RPBE gives Si diffusion along the coincidence interface of Mo(110) with Ti-terminated TiN(111) (matched at 14:13 surface cells, rotated by 0.8°, TiN strained by 0.2% and -2.7%) (remark: the same calculation in r2SCAN missed its lab check; an idealized interface) an E_m(Si_Mo–V_Mo) along [-111] of 1.22 eV and an E_m(Si_Mo–V_Mo) along [1-12] of 1.22 eV. RPBE gives Si diffusion in bulk Mo (remark: the same calculation in r2SCAN missed its lab check) a Si_Mo–V_Mo pair migration barrier of 1.19 eV.